DFT results

DFT (r2SCAN) gives the neutral V_{Pt} defect (next to 6 Ga and 7 Pt) in Pt₅Ga₃ in #65 (32 atoms/cell) a mean outward shift of the defect site's first shell of neighbours of -0.074 Å and a largest shift of a host atom of 0.176 Å.

DFT (PBE) predicts that the neutral V_{Te} defect in PtSeTe in #156 (27 atoms/cell) has a mean outward shift of the defect site's first shell of neighbours of 0.022 Å and a largest shift of a host atom of 0.089 Å.

DFT (r2SCAN) gives the neutral V_{N} defect (next to 2 Hf, 1 Nb and 3 Ti) in HfTi₂NbN₄ in #2 (32 atoms/cell) a mean outward shift of the defect site's first shell of neighbours of 0.052 Å and a largest shift of a host atom of 0.133 Å.

DFT (PBEsol) predicts that the neutral V_{N} defect (site 4 of 6) in YScInN₃ in #156 (36 atoms/cell) has a mean outward shift of the defect site's first shell of neighbours of 0.128 Å and a largest shift of a host atom of 0.134 Å.

DFT (PBE) predicts that a neutral O vacancy (14-fold site) in In6PtGe2O9 in Fm-3m (36-atom cell) has a mean outward shift of the defect site's first shell of neighbours of 0.005 Å and a largest shift of a host atom of 0.068 Å.

DFT (r2SCAN) predicts that the neutral Hf_{In} defect in hafnium indium carbide MAX phase (32 atoms/cell) has a mean outward shift of the defect site's first shell of neighbours of 0.004 Å and a largest shift of a host atom of 0.053 Å.

DFT (LDA) gives a neutral Al vacancy in Ga3AlSb4 in Pmm2 (32-atom cell) a mean outward shift of the defect site's first shell of neighbours of -0.398 Å and a largest shift of a host atom of 0.409 Å.

DFT (r2SCAN) predicts that the neutral V_{Si} defect in B20 rhodium monosilicide in #198 (32 atoms/cell) has a mean outward shift of the defect site's first shell of neighbours of 0.043 Å and a largest shift of a host atom of 0.098 Å.

PBE+D3(BJ) gives the neutral V_{S} defect (site 2 of 4) in ordered Ta₀.₇₅Nb₀.₂₅S₂ in #8 (24 atoms/cell) a mean outward shift of the defect site's first shell of neighbours of 0.177 Å and a largest shift of a host atom of 0.404 Å.

PBE+D3(BJ) gives the neutral Sb_{S} defect in Sb₂SSeI₂ in #31 (24 atoms/cell) a mean outward shift of the defect site's first shell of neighbours of 0.085 Å and a largest shift of a host atom of 0.212 Å.

PBE+D3(BJ) gives a neutral S vacancy (next to 3 Ce) in CeZrO2S2 in R3m (24-atom cell) a mean outward shift of the defect site's first shell of neighbours of 0.042 Å and a largest shift of a host atom of 0.047 Å.

DFT (PBEsol) gives the neutral V_{Ti} defect in titanium(IV) oxide in #181 (27 atoms/cell) a mean outward shift of the defect site's first shell of neighbours of -0.025 Å and a largest shift of a host atom of 1.200 Å.

DFT (r2SCAN) predicts that the neutral V_{Ga} defect (site 2 of 2) in In₃Ga₂AlN₆ in #8 (36 atoms/cell) has a mean outward shift of the defect site's first shell of neighbours of 0.268 Å and a largest shift of a host atom of 0.314 Å.

DFT (PBEsol) predicts that the neutral V_{Sn} defect (site 2 of 2) in ordered Sn₀.₇₅Ge₀.₂₅O₂ in #71 (24 atoms/cell) has a mean outward shift of the defect site's first shell of neighbours of 0.078 Å and a largest shift of a host atom of 0.172 Å.

DFT (r2SCAN) gives the neutral V_{Si} defect (site 4 of 4) in ordered Zr₀.₅Ti₀.₅Si₂ in #38 (30 atoms/cell) a mean outward shift of the defect site's first shell of neighbours of -0.008 Å and a largest shift of a host atom of 0.061 Å.

DFT (PBE) predicts that the neutral V_{Co} defect (next to 4 F and 2 O) in NaCo₅O₃F₅ in #8 (28 atoms/cell) (remark: not the ground state) has a mean outward shift of the defect site's first shell of neighbours of 0.125 Å and a largest shift of a host atom of 0.417 Å.